First-principles data

RbK2TaSe4 (I-42m) was studied in AM05, where its formation energy per atom equals -1.14 eV atom⁻¹.
Cd5Se2Te3 (R3m) was studied in DFT (LDA), where its formation energy per atom equals -0.30 eV atom⁻¹.
Experimentally, Ti2O3 (R-3c) has a formation enthalpy of -367 kcal/mol, or -3.18 eV/atom (corundum). corundum-type titanium(III) oxide (R-3c, no. 167) was studied in r²SCAN+rVV10, where its formation energy per atom equals -3.23 eV atom⁻¹.
Within r²SCAN+rVV10, the W-Mo-Co-Ru compound W2Mo4Co3Ru (Amm2, no. 38) is found to have a formation energy per atom of 0.13 eV atom⁻¹.